amorphous In-Zn oxide (In:Zn = 1:1), O atom (bonded to 4 In; 3.40 Å from the defect) at interstitial H (charge +1; as a hydroxyl; nearest metals In at 2.6 Å, In at 2.7 Å, In at 2.7 Å, In at 2.8 Å and In at 2.9 Å)
functional: r²SCAN
remark: such values missed their lab check; a learned potential made the glass
quadrupole coupling C_Q of ¹⁷O: 2.88 MHz
field-gradient asymmetry η: 0.61

amorphous phase of In-Ga-Zn-O with 1:2:1 cation stoichiometry, O atom (bonded to 3 In and 1 Zn; 3.30 Å from the defect) at an O vacancy with one H 2.3 Å away (charge -1; as H on metal; the missing O was bonded to 1 In, 2 Ga and 1 Zn; the metals nearest to the vacant site are Ga at 1.6 Å, In at 1.7 Å, Ga at 2.5 Å, Zn at 2.6 Å and In at 3.7 Å)
functional: LAK on r²SCAN geometries
remark: such values missed their lab check; a learned potential made the glass; metals trap two of the electrons, and in HSE06 such forms are almost never as stable as charge +1
quadrupole coupling C_Q of ¹⁷O: -3.10 MHz

amorphous In-Ga-Zn oxide (In:Ga:Zn = 2:3:1), O atom (bonded to 1 In, 1 Ga and 1 Zn; 3.23 Å from the defect) at an O vacancy holding one H (charge -1; as H on metal; the missing O was bonded to 1 In, 2 Ga and 1 Zn; nearest metals Ga at 1.6 Å, Ga at 1.8 Å, Zn at 2.5 Å, In at 2.8 Å and Ga at 3.3 Å)
functional: HSE06 on r²SCAN geometries
remark: such values missed their lab check; a learned potential made the glass; metals trap two of the electrons, and in HSE06 such forms are almost never as stable as charge +1
quadrupole coupling C_Q of ¹⁷O: 5.37 MHz

amorphous Ga-Zn oxide (Ga:Zn = 2:1), O atom (bonded to 2 Ga and 1 Zn at 1.82 to 2.05 Å), defect-free, quenched sample 6
functional: HSE06 on r²SCAN geometries
remark: such values missed their lab check; a learned potential made the glass
quadrupole coupling C_Q of ¹⁷O: -5.14 MHz

amorphous In-Ga oxide (In:Ga = 1:5), O atom (bonded to 1 In and 2 Ga; 2.30 Å from the defect) at interstitial H (charge -1; as a hydroxyl; nearest metals Ga at 2.6 Å, Ga at 2.6 Å, Ga at 2.8 Å, Ga at 2.8 Å and In at 3.0 Å)
functional: HSE06 on r²SCAN geometries
remark: such values missed their lab check; a learned potential made the glass; the structure isn't a minimum in HSE06; metals trap two of the electrons, and in HSE06 such forms are almost never as stable as charge +1; includes a lasting rearrangement of the glass
quadrupole coupling C_Q of ¹⁷O: 6.00 MHz

amorphous Ga-Zn oxide (Ga:Zn = 5:1), O atom (bonded to 3 Ga; 3.22 Å from the defect) at an O vacancy (charge 0; the missing O was bonded to 3 Ga; nearest metals Ga at 1.2 Å, Ga at 1.7 Å, Ga at 2.6 Å, Ga at 3.1 Å and Ga at 3.1 Å)
functional: r²SCAN
remark: such values missed their lab check; a learned potential made the glass; includes a lasting rearrangement of the glass
quadrupole coupling C_Q of ¹⁷O: 5.63 MHz
field-gradient asymmetry η: 0.38

amorphous oxide of Ga and Zn in the atomic ratio 1:1, O atom (bonded to 2 Ga and 1 Zn; 3.19 Å from the defect) at interstitial H (charge -1; as a hydroxyl; nearest metals Zn at 2.4 Å, Zn at 2.4 Å, Zn at 2.5 Å, Zn at 2.6 Å and Ga at 2.7 Å)
functional: LAK on r²SCAN geometries
remark: such values missed their lab check; a learned potential made the glass; metals trap two of the electrons; includes a lasting rearrangement of the glass
quadrupole coupling C_Q of ¹⁷O: 5.92 MHz

amorphous oxide of In and Ga in the atomic ratio 1:2, O atom (neighbours Ga at 1.82 Å (which has 4 O), In at 2.21 Å (7 O), In at 2.22 Å (5 O); 2.97 Å from the defect) at an O vacancy (charge 0; the missing O was bonded to 1 In and 2 Ga; nearest metals In at 1.7 Å, Ga at 1.8 Å, Ga at 2.8 Å, Ga at 3.1 Å and In at 3.3 Å)
functional: r²SCAN
remark: such values missed their lab check; a learned potential made the glass; includes a lasting rearrangement of the glass
quadrupole coupling C_Q of ¹⁷O: 2.80 MHz
field-gradient asymmetry η: 0.43

amorphous Ga-Zn oxide (Ga:Zn = 1:5), O atom (bonded to 4 Zn; 3.39 Å from the defect) at interstitial H (charge -1; as H on metal; nearest metals Zn at 1.7 Å, Zn at 1.7 Å, Zn at 2.2 Å, Zn at 2.8 Å and Zn at 3.4 Å)
functional: r²SCAN
remark: such values missed their lab check; a learned potential made the glass; usually not the lowest form at this charge
quadrupole coupling C_Q of ¹⁷O: -1.31 MHz
field-gradient asymmetry η: 0.75

amorphous oxide of Ga and Zn in the atomic ratio 1:2, O atom (of a hydroxyl; neighbours Zn at 1.91 Å (which has 4 O), Zn at 2.03 Å (4 O), Zn at 2.19 Å (5 O); H at 1.027 Å; 1.03 Å from the defect) at interstitial H (charge -1; as a hydroxyl; nearest metals Zn at 2.2 Å, Zn at 2.4 Å, Zn at 2.5 Å, Zn at 2.6 Å and Zn at 2.7 Å)
functional: HSE06 on r²SCAN geometries
remark: such values missed their lab check; a learned potential made the glass; metals trap two of the electrons, and in HSE06 such forms are almost never as stable as charge +1; includes a lasting rearrangement of the glass
quadrupole coupling C_Q of ¹⁷O: 4.08 MHz
field-gradient asymmetry η: 0.38

amorphous oxide of In and Ga in the atomic ratio 2:1, O atom (bonded to 3 Ga; 2.49 Å from the defect) at an O vacancy holding one H (charge +1; as H on metal; the missing O was bonded to 2 In and 1 Ga; nearest metals Ga at 1.9 Å, In at 2.1 Å, In at 2.4 Å, Ga at 3.0 Å and In at 3.1 Å)
functional: HSE06 on r²SCAN geometries
remark: such values missed their lab check; a learned potential made the glass
quadrupole coupling C_Q of ¹⁷O: 5.78 MHz

amorphous InGaZnO$_4$ (a-InGaZnO$_4$), O atom (bonded to 1 In, 1 Ga and 2 Zn; 3.09 Å from the defect) at an O vacancy holding two H (charge 0; as one H on metal and a hydroxyl; the missing O was bonded to 3 In; nearest metals In at 2.0 Å, In at 2.2 Å, In at 2.3 Å, Zn at 3.0 Å and In at 3.2 Å)
functional: LAK on r²SCAN geometries
remark: such values missed their lab check; a learned potential made the glass; includes a lasting rearrangement of the glass
quadrupole coupling C_Q of ¹⁷O: -1.87 MHz

amorphous phase of In-Ga-Zn-O with 3:2:1 cation stoichiometry, O atom (bonded to 3 In and 1 Ga; 3.22 Å from the defect) at an O vacancy (charge 0; the missing O was bonded to 1 In, 2 Ga and 1 Zn; nearest metals Ga at 1.8 Å, In at 1.8 Å, Zn at 2.5 Å, Ga at 2.5 Å and Ga at 3.5 Å)
functional: r²SCAN
remark: such values missed their lab check; a learned potential made the glass
quadrupole coupling C_Q of ¹⁷O: 2.33 MHz
field-gradient asymmetry η: 0.43

amorphous phase of In-Ga-Zn-O with 5:1:3 cation stoichiometry, O atom (of a hydroxyl; neighbours Zn at 2.06 Å (which has 4 O), Zn at 2.09 Å (4 O), In at 2.27 Å (4 O); H at 0.987 Å; 0.99 Å from the defect) at an O vacancy holding two H (charge +2; as one H on metal and a hydroxyl; the missing O was bonded to 2 In, 1 Ga and 1 Zn; nearest metals In at 2.2 Å, Zn at 2.2 Å, In at 2.3 Å, Ga at 2.3 Å and In at 3.4 Å)
functional: r²SCAN
remark: such values missed their lab check; a learned potential made the glass
quadrupole coupling C_Q of ¹⁷O: -4.83 MHz
field-gradient asymmetry η: 0.30

amorphous phase of In-Ga-Zn-O with 1:4:1 cation stoichiometry, O atom (bonded to 2 Ga and 1 Zn; 3.78 Å from the defect) at an O vacancy holding two H (charge +2; as one H on metal and a hydroxyl; the missing O was bonded to 1 In, 1 Ga and 1 Zn; nearest metals Ga at 2.0 Å, In at 2.2 Å, Zn at 2.2 Å, Ga at 3.2 Å and Ga at 3.8 Å)
functional: LAK on r²SCAN geometries
remark: such values missed their lab check; a learned potential made the glass; the sign means little, as η is near 1
quadrupole coupling C_Q of ¹⁷O: 5.20 MHz

amorphous oxide of In and Zn in the atomic ratio 5:1, O atom (bonded to 2 In and 1 Zn; to 2 In and 2 Zn without the defect; 2.63 Å from the defect) at an O vacancy holding two H (charge +2; as one H on metal and a hydroxyl; the missing O was bonded to 3 In; nearest metals In at 2.0 Å, In at 2.3 Å, In at 2.7 Å, Zn at 2.8 Å and In at 3.5 Å)
functional: HSE06 on r²SCAN geometries
remark: such values missed their lab check; a learned potential made the glass; the sign means little, as η is near 1
quadrupole coupling C_Q of ¹⁷O: 1.97 MHz

amorphous phase of In-Ga-Zn-O with 3:1:1 cation stoichiometry, O atom (bonded to 2 In and 1 Ga; to 3 In and 1 Ga without the defect; 3.18 Å from the defect) at interstitial H (charge +1; as a hydroxyl; nearest metals Zn at 2.3 Å, Zn at 2.5 Å, In at 2.6 Å, In at 2.8 Å and In at 2.8 Å)
functional: LAK on r²SCAN geometries
remark: such values missed their lab check; a learned potential made the glass; includes a lasting rearrangement of the glass
quadrupole coupling C_Q of ¹⁷O: 4.33 MHz

amorphous oxide of In and Zn in the atomic ratio 1:3, O atom (bonded to 5 Zn; to 4 Zn without the defect; 2.53 Å from the defect) at an O vacancy with one H 2.2 Å away (charge -1; as H on metal; the missing O was bonded to 1 In and 3 Zn; the metals nearest to the vacant site are Zn at 1.6 Å, In at 1.9 Å, Zn at 2.1 Å, Zn at 2.2 Å and Zn at 3.2 Å)
functional: HSE06 on r²SCAN geometries
remark: such values missed their lab check; a learned potential made the glass; the structure isn't a minimum in HSE06; it may ionize in a larger cell; metals trap two of the electrons, and in HSE06 such forms are almost never as stable as charge +1
quadrupole coupling C_Q of ¹⁷O: 1.57 MHz

amorphous oxide of In and Zn in the atomic ratio 1:5, O atom (bonded to 4 Zn at 1.93 to 2.07 Å), pristine, quenched model 5
functional: r²SCAN
remark: such values missed their lab check; a learned potential made the glass
quadrupole coupling C_Q of ¹⁷O: 2.61 MHz
field-gradient asymmetry η: 0.48

amorphous phase of In-Ga-Zn-O with 10:1:1 cation stoichiometry, O atom (bonded to 3 In; 3.08 Å from the defect) at an O vacancy holding one H (charge -1; as H on metal; the missing O was bonded to 4 In; nearest metals In at 1.7 Å, In at 1.9 Å, In at 2.6 Å, In at 2.6 Å and In at 4.0 Å)
functional: r²SCAN
remark: such values missed their lab check; a learned potential made the glass; it may ionize in a larger cell; metals trap two of the electrons, and in HSE06 such forms are almost never as stable as charge +1
quadrupole coupling C_Q of ¹⁷O: 3.33 MHz
field-gradient asymmetry η: 0.46

amorphous Ga2O3, O atom (bonded to 4 Ga; 3.47 Å from the defect) at an O vacancy holding one H (charge +1; as H on metal; the missing O was bonded to 3 Ga; nearest metals Ga at 1.9 Å, Ga at 2.2 Å, Ga at 2.6 Å, Ga at 2.7 Å and Ga at 2.9 Å)
functional: HSE06 on r²SCAN geometries
remark: such values missed their lab check; a learned potential made the glass
quadrupole coupling C_Q of ¹⁷O: 2.51 MHz

amorphous phase of In-Ga-Zn-O with 2:1:3 cation stoichiometry, O atom (bonded to 2 In and 2 Zn; 3.72 Å from the defect) at interstitial H (charge -1; as a hydroxyl; nearest metals Ga at 2.3 Å, In at 2.7 Å, Zn at 2.7 Å, In at 2.9 Å and In at 3.0 Å)
functional: LAK on r²SCAN geometries
remark: such values missed their lab check; a learned potential made the glass; the structure isn't a minimum in HSE06; it may ionize in a larger cell; metals trap two of the electrons, and in HSE06 such forms are almost never as stable as charge +1; the sign means little, as η is near 1
quadrupole coupling C_Q of ¹⁷O: 1.59 MHz